Simulation summary

PBEsol predicts that a substitutional gallium impurity at the silicon site (Ga_Si) in orthorhombic barium orthosilicate (on 1 of 4 sublattice sites) has a total magnetic moment per cell of 0.999 μB and a largest on-site spin moment of 0.215 μB. PET-MAD-S 1.6 (machine-learned potential) gives trigonal Cd₅Zn₃S₃Se₅ (P3m1, no. 156) a bulk modulus of 55 GPa.